Compound & System & Method & Result \\
\hline
aqueous Si(SiH3)(CH3)(OH)-SiH3 & before any attack on the bond shown by the dash & B3LYP-D4/C-PCM & length of the Si–Si bond to the leaving group 2.357 Å \\
the first transition state in the aqueous cleavage of the Si-Si bond of Si(SiH3)(PH2)(OH)-SiH3 (a cluster model of silicon with phosphorus) by HF & 3 further explicit waters, etchant at 1 mol/L, associative path; at this point: Si-F forms and 2 H transfers & B3LYP-D4/C-PCM & length of the Si–Si bond to the leaving group 2.353 Å; imaginary frequency (absolute value) 448 cm^-1; internuclear distance of the nascent Si–F bond 1.948 Å; attack angle relative to the bond to the leaving group 89 degrees \\
the second transition state in the aqueous cleavage of the Si-Si bond of Si(OH)2F-SiH3 (a cluster model of silicon) by water & 3 further explicit waters, in pure water, associative path; at this point: Si-Si breaks and 3 H transfers & B3LYP-D4/C-PCM & length of the Si–Si bond to the leaving group 3.430 Å; imaginary frequency (absolute value) 52 cm^-1 \\
second intermediate in the aqueous cleavage of the Si-Si bond of Si(OSiH3)(SiH3)2-SiH3 (a cluster model of silicon under its native oxide) by water & 3 further explicit waters, in pure water, associative path; at this point: with the bond broken and a new group on the center & B3LYP-D4/C-PCM & length of the Si–Si bond to the leaving group 4.060 Å \\
the first transition state in the aqueous oxidation of the Si-Si bond of SiHF-Si on an edge of a ten-atom cage cut from silicon and capped with H, as on a (100) face (a cluster model of silicon) by peracetic acid & 3 further explicit waters, etchant at 1 mol/L, multistep oxidation; at this point: Si-O forms and H transfer & B3LYP-D4/C-PCM & length of the Si–Si bond to the leaving group 2.356 Å; imaginary frequency (absolute value) 446 cm^-1; internuclear distance of the nascent Si–O bond 2.243 Å; attack angle relative to the bond to the leaving group 82 degrees \\
the transition state of the gas-phase oxidative addition MoCp2 + Si2H6 → Mo(SiH3)2Cp2 & triplet path & ωB97X-D3(BJ) & breaking Si–Si bond length 2.40 Å; breaking Si···Si Mayer bond order 0.77; Mo-Si distance (shorter forming bond) 2.74 Å; Mo-Si Mayer bond order (shorter forming bond) 0.44; Mo-Si distance (longer forming bond) 3.10 Å; Mo-Si Mayer bond order (longer forming bond) 0.23 \\
transition state of the gas-phase oxidative addition Pt(CH3)2(cod) + Si2H6 → Pt(SiH3)2(CH3)2(cod) & singlet path; cod: 1,5-cyclooctadiene & ωB97X-D3(BJ) & breaking Si–Si bond length 2.37 Å; breaking Si···Si Mayer bond order 0.88; Pt-Si distance (shorter forming bond) 2.86 Å; Pt-Si Mayer bond order (shorter forming bond) 0.19; Pt-Si distance (longer forming bond) 2.87 Å; Pt-Si Mayer bond order (longer forming bond) 0.20 \\
intermediate in the aqueous cleavage of the Si-Si bond of Si(OH)3-SiH2BH3⁻ (a cluster model of boron-doped silicon) by HF & 3 further explicit waters, etchant at 1 mol/L, associative path; at this point: adduct & B3LYP-D4/C-PCM & length of the Si–Si bond to the leaving group 2.356 Å; Si–F distance to the incoming group 1.801 Å; ∠(new ligand–central atom–leaving group) 90 degrees \\